First-principles data

We ran r²SCAN+rVV10 on a film of orthorhombic Rb2S3(110) on cubic Si(111) and found that its interfacial work of separation is 0.69 J/m² and its dipole potential step across the interface is -1.79 eV.
We ran r²SCAN+rVV10 on BaGeP2 [I-42d] and found that its √⟨u²⟩ per Cartesian component for Ba at 0 K is 0.042 Å, its √⟨u²⟩ per Cartesian component for Ge at 0 K is 0.042 Å and its √⟨u²⟩ per Cartesian component for P at 0 K is 0.055 Å.